Calculated properties

Calculations on the AlV$_{6}$Ge (111) surface (space group Pm-3) with r2SCAN yield a vacuum work function of 3.90 eV.
With G₀W₀@r2SCAN, we obtain for ordered InTe$_{0.5}$Se$_{0.5}$ (space group P-6m2) a G0W0 onset of fast impact ionisation for electrons of 4.93 eV, a calculated G0W0 band gap used for the impact ionization rates of 0.90 eV, a hole energy at the onset of rapid impact ionization from G₀W₀ of 4.2 eV and an electron lifetime τ(E$_{c}$ + 15 eV) from G_0W_0 of 0.51 fs.
Calculations on CaPb2O3 (space group Pnma) with HSE06 yield a calculated band gap E$_{g}$ of 2.50 eV.
Calculations on GaZn$_{2}$NaTe$_{4}$ (space group I-42m) (temperature: 300, mass of: Na, mass: 6.9) with Boltzmann equation in r2SCAN, with Na's mass set to 6.9 yield a r2SCAN Boltzmann-transport lattice thermal conductivity κ$_{lat}$ at room temperature, averaged over x, y and z, with the mass of one element artificially changed of 2.20 W/(m K), a maximum directional κ$_{L}$ at room temperature from the r2SCAN phonon Boltzmann transport equation with one element's mass modified of 2.28 W/(m K), a κ$_{lat}$ along the lowest-conductivity axis (T = 300 K, BTE, r²SCAN, mass of one atomic species changed) of 2.06 W/(m K), a ratio of maximum to minimum directional lattice thermal conductivity at room temperature from the Boltzmann transport equation with r2SCAN and an altered atomic mass for one element of 1.11, a mean phonon thermal conductivity of the isotopically pure crystal at room temperature from the Boltzmann transport equation in r2SCAN, with the mass of one element altered of 2.23 W/(m K) and a mean relative phonon linewidth at room temperature (BTE, r2SCAN, one element's mass changed) of 2.76 %.